Computed values

formula; space group; system; functional; ⟨ε_⊥⟩ [%]
magnesite (MgCO3); R-3c; +2.4% uniaxial strain along [11-20]; DFT (PBE); -0.607
ordered Bi2Se0.75S0.25; P3m1; +1.6% uniaxial strain along [0001]; DFT (PBE); -0.452
Ag6TeSe5; P3m1; +1.5% uniaxial strain along [0001]; DFT (PBEsol); -0.474
Si2GeSn; P-4m2; +1.6% uniaxial strain along [110]; DFT (PBE); -0.417